Calculated properties

We ran r2SCAN meta-GGA on Al4GeS7 in Pmn2_1 and found that its low-frequency dielectric constant is 8.4.
We ran r2SCAN meta-GGA on Zn2TiF8 in C2/m and found that its low-frequency dielectric constant is 10.9.